First-principles data

formula & symmetry & system & functional & magnetic moment [μB per atom] \\
\hline
1T-VSe2 & P-3m1 & -0.8% biaxial strain in the (0001) plane & MN15-L & 0.36 \\